DFT results

* hydroxylated monoclinic HfO₂(1̄11) surface (2.3 terminal OH/nm², 2.3 bridging OH/nm²), Cl atom (in Cl5W; bonded to W; Cl-W 2.32 Å; one of 2 alike) of reacted WCl6 (split into Cl5W (on Hf and O) and Cl (on Hf)), surface concentration Γ = 0.76 nm⁻²: PBEsol ΔSCF on r²SCAN+rVV10 geometries (remark: not checked against measurements; other products may be lower; less sure, as electrons probably drifted into a level that the hole pulls down) EB(Cl 2p3/2) − EB(Cl 2p3/2, Cl bonded to W in WCl₆ gas) -1.90 eV